According to mBJ, Cd5S3SeTe (#44) (at p = 6 GPa) has a calculated minimum direct band gap of 1.870 eV.
At the DFT-PBE level, NaI (#225) shows a calculated minimum direct band gap of 3.672 eV. When it is measured, the band gap is 5.89 eV.
According to GFN1-xTB (tight binding), GeSi5N8 (#6) (uniaxial [001] strain of +2.4%) has a calculated minimum direct band gap of 3.802 eV.
At the PBE0@PBE level, GeSiO3 (#221) shows a calculated minimum direct band gap of 4.306 eV.
At the GLLB-SC level, Hf4S7Te (#160) shows a calculated minimum direct band gap of 0.711 eV.
At the HSE06@PBE level, PbZn5S2Se4 (#8) shows a calculated minimum direct band gap of 2.589 eV.
At the DFT-r2SCAN level, Mg3ZnO4 (#221) (at p = 20 GPa) shows a calculated minimum direct band gap of 5.224 eV.
According to DFT-PBE, W2MoO9 (#65) has a calculated minimum direct band gap of 0.932 eV.